Simulation summary

CdSnAl4O8 [#216] by SevenNet-l3i5 (machine-learned potential) -> shear modulus (Hill average) 36.20 GPa, Young's modulus (Hill average) 101.3 GPa, elastic constant C11 224.0 GPa, elastic constant C12 137.5 GPa, elastic constant C44 32.13 GPa
MgZnO2 [#156], +2% isotropic strain within the (0001) plane by DFT (PBE) -> lowest optical phonon at the zone centre (negative if imaginary) 136.8 cm⁻¹, mean electronic relative permittivity 3.825